Within optB88-vdW//rev-vdW-DF2, the reaction H2* → 2 H* on Si-terminated TiSi(210) (axes b < c < a) (remark: not checked against measurements) is found to have a reaction energy (each species adsorbed separately) of -0.07 eV.
Within r²SCAN+rVV10, the reaction HfBr3* + F* + HBr(g) → HfBr4* + HF(g) at a top Hf atom (originally bonded to already come out onto the surface, 6.3 Å from its site, and has 6 F) on fluorinated monoclinic HfO2(-111), with 18.3 F per nm² (in a rebuilt form of the surface, 1.31 nm² cell) (remark: not checked against measurements; a state may be metastable; the surface has many rebuilt forms, and lower ones may exist; the surface is metastable, as it has a lower form) is found to have a reaction energy of the ligand's uptake of 0.55 eV.
Within r²SCAN+rVV10, the reaction Hf(NMe2)4 → C8H23HfN4* + H* (by C-H scission; Hf(NMe2)4 = tetrakis(dimethylamido)hafnium) at a full inhibitor layer of acetylacetone (enol) (bound by Hacac → C5H7O2* + ½ H2; 2.7 per nm²) on bare Co(0001) (1.47 nm² cell) (remark: not checked against measurements; a product has no bond to the surface, and might desorb; the inhibitors move aside, over an unknown barrier) is found to have a reaction energy (from the separated reactants to the adsorbed products) of 0.41 eV.
the surface reaction CH2NH_ads → CHNH_ads + H_ads on single-crystal Pt(111) was studied in r²SCAN+rVV10//rev-vdW-DF2 (remark: not checked against measurements), where its reaction energy (each species adsorbed separately) equals -0.24 eV.
Within ωB97X-D3(BJ), the gas-phase ligand exchange Ir(EtCp)(chd) + Al(CH3)3 → Ir(CH3)(chd) + Al(EtCp)(CH3)2 (chd: 1,3-cyclohexadiene) is found to have a reaction entropy at 298 K and 1 bar of 21.5 J/(mol K) and a zero-point contribution to the reaction enthalpy of -1.2 kJ/mol.
AlMe2Cl adsorbed on α-quartz SiO2(0001) with 9.7 F per nm² (adsorbed as the whole molecule, 0.70 per square nanometre) was studied in rev-vdW-DF2//r²SCAN+rVV10 (remark: not checked against measurements; at best metastable, as a reacted form is lower in r2SCAN+rVV10), where its adsorption energy (against half a free [AlMe2Cl]2 molecule) equals 0.22 eV.
A lithium substitutional on silicon in beta-Si3N4 (q = -3, defect density 1×10²⁰ cm⁻³, without phonon-carrier scattering, orientational average) was studied in PBEsol (partly with r²SCAN force constants) + T-matrix and Boltzmann transport (remark: the same calculation in r2SCAN missed its lab check on dopants that give free carriers; the defect's scattering is probably a little low; this method makes the pure crystal's conductivity far too high), where its lattice thermal conductivity at 300 K (with only the defect's force-constant change) equals 71.5 W/(m K).
gaseous ZrCpMe (name: (cyclopentadienyl)(methyl)zirconium) was studied in binary-encounter-Bethe (BEB) theory on Hartree-Fock orbitals with an ωB97M-V threshold (remark: not checked against measurements; Hartree-Fock's electronic state may differ from DFT's), where its electron-impact ionization rate coefficient (Maxwellian electrons, kT = 2 eV) equals 2.3e-15 m³/s, its electron-impact ionization rate coefficient (Maxwellian electrons, kT = 3 eV) equals 1e-14 m³/s, its electron-impact ionization rate coefficient (Maxwellian electrons, kT = 5 eV) equals 4.3e-14 m³/s and its electron-impact ionization rate coefficient (Maxwellian electrons, kT = 10 eV) equals 1.7e-13 m³/s.
A C atom (in C8H24N4Ta; bonded to 3 H and N; one of 8 alike) of reacted Ta(NMe2)5 (split into C8H24N4Ta (on Rh) and C2H6N (on Rh)) on bare (111)-oriented rhodium surface (1.01 nm⁻² coverage) was studied in r²SCAN on r²SCAN+rVV10 geometries (remark: other products may be lower), where its Bader charge of C (ground state) equals 0.39 e and its range of the initial-state C 1s shifts over the like atoms (highest less lowest) equals 0.24 eV.
Within PBE0-D3(BJ), gaseous SiI3N(C(CH3)(NCH3))(CH3) is found to have a C-H distance of 1.09 Å, a shortest C-N distance of 1.300 Å, a longest C-N distance of 1.44 Å, a C-C distance of 1.48 Å, a Si-N distance of 1.80 Å and a shortest Si-I distance of 2.480 Å.
a free-standing (001) film of 4 cation layers cut from polar orthorhombic (Pca21) HfO2 (polar axis c, with 1 × (F⁻ added on the positive face and O replaced by F on the negative face) per 26 Å² cell) was studied in r²SCAN on r²SCAN+rVV10 geometries (remark: not checked against measurements; rough, as the bare film leaves this phase), where its energy change from the bare film (per pair of charges put on the faces, taking up HF and giving off H2O, negative if favorable) equals -1.617 eV.
4-atom Pd cluster on the Ru(0001) surface (putative global minimum, unreacted with the surface) was studied in RPBE (remark: the same calculation in r2SCAN+rVV10 missed its lab check; a larger cell may hold a lower, longer shape), where its binding energy per atom against isolated adatoms (positive if bound) equals 0.16 eV, its energy to detach one atom as an isolated adatom equals 0.23 eV, its binding energy per atom against free atoms (positive if bound) equals 3.23 eV and its energy to split into adsorbed clusters of 2 and 2 atoms equals 0.35 eV.
Within r²SCAN+rVV10, the etch step (*Si)2(*SiF)Si• + PF5(g) → (*Si)2(*SiF)SiF + PF4(g) (the dangling bond taking F from PF5) on (2×1)-reconstructed Si(100) carrying one F on every dimer atom (1.18 nm² supercell) is found to have a length of the new Si-F bond in the product of 1.60 Å.
Within rev-vdW-DF2, the reaction cyclo[CCHCHCHCH]* → cyclo[CCHCCHCH]* + H* on N-terminated ε-TaN(10-11) (remark: this method missed its lab check) is found to have an activation barrier from the adsorbed reactant of 1.66 eV.
Within DFT (PBEsol), monoclinic (P21/c) Hf0.5Zr0.5O2 with Mg on 3.12% of the cation sites and compensating vacancies on 1.56% of the O sites (clamped to the polar phase's (111) plane at +2% biaxial strain, in its own lowest orientation, one quasi-random Zr16Hf15MgO63 cell) (remark: not checked against measurements) is found to have a shortest edge of the pseudocubic cell of 4.950 Å, a middle edge of the pseudocubic cell of 5.104 Å and a longest edge of the pseudocubic cell of 5.315 Å.
An O atom (bonded to 3 Zn at 1.88 to 1.91 Å) in amorphous In-Ga-Zn oxide (In:Ga:Zn = 1:1:4) (defect-free, quenched sample 2) was studied in r²SCAN with semicore states (remark: such values missed their lab check; a learned potential made the glass), where its quadrupole coupling C_Q of ¹⁷O equals 3.95 MHz.
the dissociative attachment of a free electron to AlH3(AsH3) (gas phase, products AlH2(AsH3)⁻ and H) was studied in r²SCAN-D4//ωB97X-D3(BJ) (remark: not checked against measurements), where its thermochemical threshold energy at 0 K equals 2.52 eV.
the gas-phase reaction TaEt5 → TaEt4 + Et was studied in PBE0-D3(BJ), where its Ta-C distance to the leaving ligand in the reactant equals 2.182 Å, its total Wiberg-Mayer bond order to the leaving ligand equals 0.84, its relaxed force constant of the bond that breaks equals 195 N/m, its Bader charge on the leaving ligand in the reactant equals -0.43 e and its electronic dissociation energy to unrelaxed fragments equals 324 kJ/mol.
Within HSE06 on r²SCAN geometries, an In atom (neighbours O at 2.06, 2.08, 2.15 and 2.15 Å; nearest metal Ga at 2.97 Å; 2.15 Å from the defect) at an O vacancy (charge +1; the missing O was bonded to 1 In, 2 Ga and 1 Zn; nearest metals Ga at 1.8 Å, Ga at 1.9 Å, In at 2.2 Å, Zn at 2.2 Å and In at 3.7 Å) in a-In–Ga–Zn–O with cation ratio In:Ga:Zn = 2:1:1 (remark: a learned potential made the glass; this form is never the stable one in HSE06) is found to have a net s spin on the atom (in its PAW sphere) of 0.026 electrons, a net p spin on the atom (in its PAW sphere) of 0.020 electrons and a net d spin on the atom (in its PAW sphere) of 0.009 electrons.
La,Ce-codoped polar orthorhombic (Pca2_1) HfO2 with La on 6.25% and Ce on 3.12% of the cation sites and compensating vacancies on 1.56% of the O sites (zero external stress, random alloy modelled by one Hf29La2CeO63 SQS) was studied in r²SCAN+rVV10, where its density equals 10.063 g/cm³ and its effective polar phonon frequency equals 292 cm-1.
an isolated Ti⁰–I⁰ atom pair (CM-frame energies, classical scattering off the repulsive wall of the lowest electronic state found) was studied in scalar-relativistic r²SCAN (remark: not checked against measurements), where its momentum-transfer cross section (at 100 eV) equals 4.85 Å², its momentum-transfer cross section (at 300 eV) equals 2.93 Å², its momentum-transfer cross section (at 1000 eV) equals 1.48 Å² and its momentum-transfer cross section (at 3000 eV) equals 0.756 Å².
Within DFT (r2SCAN), wurtzite AlN containing 8.33 at.% gadolinium relative to total cations (fully relaxed, one Al44Gd4N48 SQS, lowest unconstrained polarization switching pathway found for 48 f.u.) (remark: not checked against measurements) is found to have a switching barrier of 68.2 meV per formula unit.
a near-interface Ge dangling bond backed by three O, GeO2 on Ge(001) (3.7 Å into the amorphous GeO2 from interface 2, total charge 0, reaction: Ge-H + HF → Ge-F + H2) was studied in HISS (remark: one path at one site in one model; not checked against measurements), where its forward barrier equals 2.00 eV, its reverse barrier equals 1.96 eV and its reaction energy (final less initial state) equals 0.04 eV.
Within rev-vdW-DF2, the reaction SiH2SiH2* → 2 SiH2* on Ni-terminated δ-Ni2Si(100) (axes b < a < c) (remark: this method missed its lab check) is found to have an activation barrier from the adsorbed reactant of 0.53 eV.